DFT results

When orthorhombic As1 Ge1 Ni1 [Pmn21] is calculated with r²SCAN, the volume is 15.6 Å3/atom.